NiAl2B2 in P4/mbm was studied in HSE06, where its density of states within about 0.2 eV of the Fermi level equals 0.195 states/eV per atom, its shear modulus (Hill average) equals 120.2 GPa, its Young's modulus (Hill average) equals 298.9 GPa, its elastic constant C11 equals 442.8 GPa, its elastic constant C12 equals 76.00 GPa and its elastic constant C13 equals 82.64 GPa.

Within LDA, trigonal Al2 C2 Cr1 Nb3 in P3m1, trigonal is found to have a density of states within about 0.2 eV of the Fermi level of 0.451 states/eV per atom.

Within LDA, tetragonal Hg1 Pb3 Se4 in P4/mmm, tetragonal is found to have a density of states within about 0.2 eV of the Fermi level of 0.200 states/eV per atom.

Within PBEsol, triclinic As1 Ge1 P1 Pb1 Sn1 in P1, triclinic (same cell size and shape as CdSnGePAs) is found to have a density of states within about 0.2 eV of the Fermi level of 0.382 states/eV per atom.

monoclinic Ni4 Zn2 Zr3 in C2/m, monoclinic was studied in mBEEF, where its density of states within about 0.2 eV of the Fermi level equals 0.649 states/eV per atom.

Within vdW-DF2, cubic Co4 Mo1 Nb1 in F-43m, cubic is found to have a density of states within about 0.2 eV of the Fermi level of 2.056 states/eV per atom.

Within r2SCAN+SOC, hexagonal Al1 Au1 Ti1 in P6_3/mmc, hexagonal ((10-10) plane strained biaxially by -0.75%) is found to have a density of states within about 0.2 eV of the Fermi level of 0.837 states/eV per atom, an energy relative to the unstrained cell of 1.455 meV/atom and a mean in-plane stress, positive in tension of -1.899 GPa.

rhombohedral Au2 Cu1 Sn1 in R3m, rhombohedral was studied in PBEsol, where its density of states within about 0.2 eV of the Fermi level equals 0.351 states/eV per atom and its mean Fermi velocity equals 9.522 10⁵ m/s.

cubic H6 Rb3 Re1 in Fm-3m, cubic was studied in TPSS, where its density of states within about 0.2 eV of the Fermi level equals 0.610 states/eV per atom, its spin polarisation near the Fermi level equals -100 % and its largest spin moment on one atom equals 0.756 μB.

TaW2S4Se2 in P3m1 was studied in LDA, where its density of states within about 0.2 eV of the Fermi level equals 0.324 states/eV per atom.

CsCl-type CdO was studied in vdW-DF-cx, where its density of states within about 0.2 eV of the Fermi level equals 0.297 states/eV per atom and its mean Fermi velocity equals 1.580 10⁵ m/s.

Within r2SCAN+SOC, Sc6PtSe2 in P-62m (on the lattice of Sc6PtTe2) is found to have a density of states within about 0.2 eV of the Fermi level of 1.143 states/eV per atom.

tetragonal Mo1 O4 Pb2 in I4/mmm, tetragonal was studied in TPSS, where its density of states within about 0.2 eV of the Fermi level equals 0.383 states/eV per atom.

Within PBEsol, trigonal Ag1 Co1 in P3m1, trigonal (same cell size and shape as CoCu) is found to have a density of states within about 0.2 eV of the Fermi level of 0.615 states/eV per atom, a mean Fermi velocity of 4.282 10⁵ m/s, a spin polarisation near the Fermi level of -52.57 %, a largest spin moment on one atom of 1.483 μB, a magnetocrystalline anisotropy (positive for an easy axis) of 0.094 meV/atom and a magnetocrystalline anisotropy per volume (positive for an easy axis) of 1.394 MJ/m³.

Si in R-3m was studied in r2SCAN, where its density of states within about 0.2 eV of the Fermi level equals 0.386 states/eV per atom.

Within MS0, monoclinic Fe1 Si2 Zr2 in C2/m, monoclinic (under uniaxial strain of -1.5% in the [001] direction) is found to have a density of states within about 0.2 eV of the Fermi level of 0.428 states/eV per atom.